Simulation summary

When the (331) surface of NiZnSb (F-43m) (no spin) is calculated with r2SCAN, the γ_surf is 1.0 J m⁻².